{"formula": "rock-salt HfC", "sg": "Fm-3m", "xc": "r2SCAN", "atomic volume [Å^3/atom]": 12}